Simulation summary

Within DFT (PBEsol), ThPtSi (space group I41md, #109) is found to have a phonon-limited resistivity at 300 K along the best direction of 81.11 μΩ cm, a ratio of the highest to the lowest resistivity by direction of 2.53, a phonon-limited resistivity at 77 K by Ziman's formula of 20.50 μΩ cm, a rise of the phonon-limited resistivity with temperature at 300 K of 0.35 % per K, a Drude lifetime of the electrons at 300 K of 4.9 fs and a plasma energy in PBEsol of 3.13 eV.
LiHfRh2 (space group Fm-3m, #225) was studied in linear response in PBEsol, where its electron-phonon coupling λ equals 0.18.